Calculated properties

Ge6InTe8 (space group #148) was studied in r²SCAN+rVV10, where its E_f equals -0.03 eV per atom.
Ba8Cu2Rh (space group #12) was studied in r²SCAN+rVV10, where its E_f equals -0.04 eV per atom.
Within DFT (r2SCAN), C4Nb2ScTa (space group #10) is found to have an E_f of -0.76 eV per atom.
Sr6N3Br2Cl (space group P-3m1) was studied in DFT (r2SCAN), where its E_f equals -1.57 eV per atom.
Within r²SCAN+U, KLaPuCl6 (space group P-31c) is found to have an E_f of -2.46 eV per atom.
FeCo (space group P4mm) was studied in DFT (r2SCAN), where its E_f equals -0.17 eV per atom.
Ag2Al2SnS6 (space group C2/m) was studied in DFT (r2SCAN), where its E_f equals -0.73 eV per atom.
CuIn4S8Sn (space group #160) was studied in DFT (r2SCAN), where its E_f equals -0.65 eV per atom.
thortveitite-type As2Cu2O7 was studied in r²SCAN+U, where its E_f equals -1.16 eV per atom.
Within DFT (r2SCAN), L21 AlPd2Sc is found to have an E_f of -0.96 eV per atom.
Within DFT (r2SCAN), NbV2Sn (space group P4/mmm) is found to have an E_f of -0.14 eV per atom.
Within r²SCAN+rVV10, BaTe2Y (space group #166) is found to have an E_f of -1.82 eV per atom.
Sb3Ti5 (space group #62) was studied in DFT (r2SCAN), where its E_f equals -0.56 eV per atom.
Within r²SCAN+U, BiMnO6SbSr (space group #7) is found to have an E_f of -2.08 eV per atom.
Within r²SCAN+rVV10, Fr2LiTaSe4 (space group Fddd) is found to have an E_f of -1.31 eV per atom.
LaORuSb (space group #129) was studied in DFT (r2SCAN), where its E_f equals -1.89 eV per atom.
Within DFT (r2SCAN), Al2CuLi2 (space group #166) is found to have an E_f of -0.25 eV per atom.
Within DFT (r2SCAN), Zr2RhPt3Si4 (space group P-4m2) is found to have an E_f of -1.02 eV per atom.
Within DFT (r2SCAN), Ag5Y4Zr (space group #123) is found to have an E_f of -0.24 eV per atom.
Within r²SCAN+rVV10, RbCuCl2 (space group R-3m) is found to have an E_f of -1.35 eV per atom.
AmFe2O8Sr3 (space group #1) was studied in r²SCAN+U, where its E_f equals -2.63 eV per atom.
CaLaIrCu (space group Amm2) was studied in DFT (r2SCAN), where its E_f equals -0.45 eV per atom.
La12InSn3 (space group P4/mmm) was studied in DFT (r2SCAN), where its E_f equals -0.52 eV per atom.
Within DFT (r2SCAN), BeF4Yb (space group #14) is found to have an E_f of -3.79 eV per atom.